Calculated properties

r²SCAN+rVV10 predicts that Pb5O4I2 (C2/m) has a magnetic moment of 0.00 μB/atom.
r²SCAN+rVV10 gives thallium(III) oxychloride (Aem2, no. 39) a formation energy per atom of -0.80 eV/atom.
DFT (r2SCAN) gives Bi2LaSbO6 (P21, no. 4) a volume of 18.2 Å^3/atom.
DFT-PBE gives the Cu overlayer formed on Rh(100) at T = 440 K and F = 0.2 ML s⁻¹ a diffusion barrier on the terrace of 0.592 eV.
VASP (PBE, initial state) gives Cl–Si–O–Si–Cl dimers a Si 2p XPS shift of the right-hand atom of 0.91 eV.
Our DFT code (rVV10) predicts that SiGeO4 in the CHA framework with CH2 at 0 bridging sites has a bulk modulus under uniform strain of 23.7 GPa, an ε_static of 3.62 and an E_bind(H2O) of 44.1 kJ mol⁻¹.
DFT (r2SCAN) predicts that WMoC2 (Imm2) has a formation energy per atom of -0.17 eV/atom.
r²SCAN+rVV10 predicts that lutetium oxide iodide (P4/nmm, no. 129) has a calculated E_gap of 3.62 eV.
DFT (r2SCAN) gives Y3LiBr2 (P-3m1, no. 164) a max. atomic moment of 0.28 μ_B, a magnetic polarization J of 0.05 T, a magnitude of the spin polarization at the Fermi level of 43 % and an energy change from FM to the most stable non-FM ordering of 49 meV per magnetic atom.
VASP (PBEsol with hybrid band edges) gives SnO doped to 10^19.8 cm⁻³ with gallium and grown at 400 °C in 10^−3 bar of hydrogen with the anion chemical potential a fraction 1 of the way from the anion-poor to the anion-rich limit (remark: hydrogen from H2 or its compound with the anion, whichever gives it the lower chemical potential) a log10 of the free hole concentration p in cm⁻³ of 18.50, an acceptor level measured from the valence-band edge of 0.119 eV, a common logarithm of the compensating charge per cubic centimetre of 12.85 and a supersaturation in energy terms of 0.855 eV.
DFT (r2SCAN) predicts that ReMo2Si6 (I4/mmm, no. 139) has a crystal density of 7.62 g/cm3, a ΔE vs. competing phases of 58 meV atom⁻¹, a cohesive energy per atom of 5.59 eV/atom and a DOS at the Fermi level of 0.25 per eV per atom.
DFT (r2SCAN) predicts that Pr2ScPt2 (C2/m) has a volume of 24.9 Å^3/atom.
DFT-PBE gives BeOs2 (I4/mcm, no. 140) a formation energy per atom of -0.04 eV/atom.
r²SCAN+rVV10 predicts that ScTlSe2 (P-3m1, no. 164) has a magnetic moment of 0.00 μB/atom.
DFT (r2SCAN) predicts that Re3W3Hf2Y (P-3m1, no. 164) has a crystal density of 15.82 g/cm3, a ΔE vs. competing phases of 29 meV atom⁻¹, a cohesive energy per atom of 7.27 eV/atom and a DOS at the Fermi level of 0.45 per eV per atom.
HSE (33% exact exchange) defect energies with mass action predicts that CuAlS2 with a CuGaS2 content of 10% and zinc doping of 10^20.4 cm⁻³, for a growth temperature of 950 °C, an anion share of 1 and a copper share of 1 has a log10 dopant solubility [cm^-3] of 20.33 and a supersaturation in energy terms of 0.0169 eV.